* titanium molybdenum nitride TiMo₇N₈ (space group P3m1), neutral molybdenum-site vacancy (V_Mo) (site 1 of 3), 32-atom cell, from the pure elements: r2SCAN meta-GGA energy of formation 1.17 eV
* (010) Ge₂SeTe surface (space group Cm), 10.1 Å film: DFT (PBEsol) IP 4.73 eV
* indium aluminum gallium selenide In₃Al₂GaSe₆, isolated sheet: DFT (PBE) (remark: doubtful) conduction band minimum below the vacuum level 3.65 eV
* Pd-Au-Sn compound PdAuSn₈ (space group C222), (010) surface, 17.7 Å film: RPBE (remark: doubtful: it includes the strain energy of another functional's geometry) surface energy σ 0.25 J/m^2